Computed values

DD-PBE0 on HSE06 geometries run on GaN, vacancy–scandium defect pair (V_Ga–Sc_Ga), charge -2, spin 1/2, about C1 symmetry, nucleus: Ga with 4 N at 1.92 to 1.96 Å, 1.92 Å from the atom with the most spin, the lower in isotropic coupling's size of 2 such finished: ⁶⁹Ga quadrupolar coupling constant C_Q = 14.4 MHz, atomic spin population (Voronoi partitioning) = -0.004 electrons
PBEsol on HSE06 geometries run on monoclinic Ga2O3, vacancy–indium defect pair (V_Ga–In_Ga), charge -1, spin 1, on the Ga site with 4 O at a mean 1.84 Å and the Ga site with 6 O at a mean 2.00 Å, about Cs symmetry, nucleus: Ga with 6 O at 1.92 to 2.10 Å, 8.52 Å from the atom with the most spin, mean of 2 alike finished: ⁶⁹Ga quadrupolar coupling constant C_Q = 11.6 MHz, atomic spin population (Voronoi partitioning) = -0.005 electrons